Calculated properties

In3Ga2P4Sb [R3m], +1.6% biaxial strain in the (0001) plane; r2SCAN+D4; E$_{strained}$ − E$_{unstrained}$ 5.393 meV atom⁻¹; mean in-plane stress σ$_∥$ (positive = tensile) 2.111 GPa
TaTi$_2$SiC$_4$ [P3m1], -1.6% uniaxial strain along [0001]; DFT (r2SCAN); a-axis lattice constant 3.300 Å; c 10.70 Å; density ρ 5.803 g/cm3; mean nearest-neighbor separation 1.975 Å; d$_{min}$(Si–first shell) 1.868 Å; longest Si bond length in the first coordination shell 1.998 Å